DFT results

At the vdW-DF-cx level, Br6ClHf2 (space group C2/m) shows a net magnetic moment of 0.00 μB per atom. According to VASP (PBEsol with hybrid band edges), SnSe doped to 10^17.5 cm⁻³ with sodium and grown at 700 °C with the anion chemical potential a fraction 1 of the way from the anion-poor to the anion-rich limit has a log10 of the holes per cm³ of 19.75, an acceptor level of 0.00163 eV, a log10 of the compensating charge per cm³ of 15.94, a log10 of the solubility per cm³ of 20.44 and a supersaturation of -0.752 eV.